Calculated properties

[DD-RSH-CAM] zinc telluride, Ni_Zn defect: shortest Ni–Te bond length, q = 0 = 2.63 Å, off-centre displacement of the Ni atom at charge 0 = 0.10 Å, shortest Ni–Te bond length, q = -1 = 2.57 Å, off-centre displacement of the Ni atom at charge -1 = 0.05 Å